Simulation summary

| Crystal | Symmetry | System | experimental value | Functional | Remark | Result |
|---|---|---|---|---|---|---|
| Ga$_{2}$LaY | P4/mmm | neutral antisite yttrium on the gallium sublattice (YGa), 32-site supercell, all Δμ = 0 relative to the elemental phases | - | SOGGA11 | doubtful: it includes the strain energy of another functional's geometry | E$_{form}$ 1.90 eV |
| BaSnZn | P6$_{3}$/mmc | substitutional gallium on the zinc site (GaZn), 1/8 substitution | - | r2SCAN+SOC | - | density of states within about 0.4 eV of the Fermi energy 0.350 states/eV per atom |
| ScCo2ZnGe2 | P-3m1 | Ni substituting for Co, 1 in 12 | - | SevenNet-l3i5 (machine-learned potential) | - | substitution energy -0.18 eV |
| MoO$_{6}$W | Pm | two-dimensional crystal, 2 layers thick | - | LDA | - | theoretical direct gap E$_{g}$,dir 1.740 eV |
| CoGdSi$_{3}$ | I4mm | substitutional nickel on the silicon site (NiSi) (5-fold site), 1/15 substitution | - | GGA-PBEsol | - | substitution energy 0.14 eV |
| As$_{8}$InPbSi$_{2}$Zn$_{4}$ | Amm2 | - | - | r²SCAN | - | theoretical energy gap 0.00 eV |
| AgFeO$_{2}$ | - | (001) thin film, thickness ≈ 10 Å, indices referred to the ordered cell | - | optPBE-vdW | - | density of states within about 0.2 eV of the Fermi energy 0.373 states/eV per atom; spin polarisation in the vicinity of the Fermi level -84.55 %; largest local magnetic moment (spin contribution) 2.549 Bohr magnetons |
| LaCo4B4 | P42/n | Sr substituting for La, 1 in 4 | - | HSE06 | - | substitution energy 1.33 eV |
| fluorite-type CoSi$_{2}$ | - | substitutional chromium on the silicon site (CrSi), 1/16 substitution | - | LDA | - | density of states within about 0.4 eV of the Fermi energy 0.382 states/eV per atom |
| Ga$_{4}$InN$_{5}$ | Cm | substitutional silicon on the gallium site (SiGa) (site 3 of 4), 1/12 substitution | In0.20Ga0.80N (alloy, P63mc): band gap = 2.4 eV (film, 298 K, n-type, corrected for Fermi energy using interpolated electron mass, resonant Raman scattering) | GGA-PBEsol | - | theoretical largest E$_{g}$ near the Fermi energy 1.026 eV; theoretical ε(lowest unoccupied) − ε(highest occupied) 0.000 eV |
| Ge$_{4}$MgPd$_{3}$Sr$_{2}$ | C222 | - | - | r2SCAN+SOC | - | density of states within about 0.4 eV of the Fermi energy 0.455 states/eV per atom |
| Al$_{2}$Pt$_{3}$ | P6$_{3}$/mmc | (10$\bar{1}$0) surface, 9.3 Å thick film | - | HSE06 | doubtful: it includes the strain energy of another functional's geometry | γ$_{surf}$ 1.76 J/m² |